MgZnSe₂ [P-4m2, No. 115], Er at the Zn position, an ordered alloy
functional: DD-RSH-CAM
remark: the carriers may be the host's own; a further charge may be stable; this method missed its lab check
upper limit of the stable charge-state range: 1 e

luzonite Ga3AlAs4 [P-43m], Bi on Ga's site, an ordered alloy
functional: DD-RSH-CAM
upper limit of the stable charge-state range: 2 e
minimum stable charge q_min: 0.00 e

Al₂SbAs [P-4m2, No. 115], Sn at the As position, an ordered alloy
functional: HSE06 hybrid DFT
remark: not checked against measurements
upper limit of the stable charge-state range: 0.00 e
minimum stable charge q_min: -1 e

InAl3As4 [P-43m], interstitial Si, an ordered alloy
functional: DD-RSH-CAM
remark: a lower state may be missing; the guest may have taken a host atom's site; a further charge may be stable; this method missed its lab check
upper limit of the stable charge-state range: 4 e

Mg₃CdTe₄ [P-43m, No. 215], Cr at the Mg position, an ordered alloy
functional: r²SCAN+rVV10 with HSE06 band edges
remark: a charge may not be stable; this method missed its lab check
upper limit of the stable charge-state range: 2 e

stibnite Sb₂S₃, interstitial N
functional: r²SCAN+rVV10 with HSE06 band edges
remark: a lower state may be missing; a further charge may be stable
upper limit of the stable charge-state range: 5 e
minimum stable charge q_min: -3 e

GaAl₃P₄ [P-43m, No. 215], Mo at the Ga position, an ordered alloy
functional: r²SCAN with HSE06 band edges
remark: a further charge may be stable
upper limit of the stable charge-state range: 1 e
minimum stable charge q_min: -1 e

Zn₄SeS₃ [P-43m, No. 215], Pb at the Zn position, an ordered alloy
functional: r²SCAN with HSE06 band edges
upper limit of the stable charge-state range: 2 e
minimum stable charge q_min: 0.00 e

ceria (CeO₂), Ti at the Ce position
functional: DD-RSH-CAM
remark: a further charge may be stable; this method missed its lab check
upper limit of the stable charge-state range: 3 e

BiSbTe₃ [P2/m, No. 10], interstitial Zn, an ordered alloy
functional: DD-RSH-CAM
remark: a further charge may be stable; a lower state may be missing; this method missed its lab check
upper limit of the stable charge-state range: 2 e
minimum stable charge q_min: 0.00 e

MgZn₇Se₈ [F-43m, No. 216], P at the Zn position, an ordered alloy, on the 24g site with 4 Se neighbours at a mean 2.46 Å
functional: DD-RSH-CAM
upper limit of the stable charge-state range: 3 e
minimum stable charge q_min: -1 e

galena (PbS) [Fm-3m, No. 225], interstitial P
functional: DD-RSH-CAM
remark: a lower state may be missing; a further charge may be stable; this method missed its lab check
upper limit of the stable charge-state range: 3 e
minimum stable charge q_min: -1 e

rhombohedral LaAlO₃ [R-3c, No. 167], Y at the Al position
functional: DD-RSH-CAM
remark: a charge may not be stable; a further charge may be stable
upper limit of the stable charge-state range: 1 e

tetragonal BaTiO₃, interstitial K
functional: DD-RSH-CAM
remark: the perfect host is probably unstable at 0 K; a lower state may be missing; this method missed its lab check
upper limit of the stable charge-state range: 1 e
minimum stable charge q_min: 0.00 e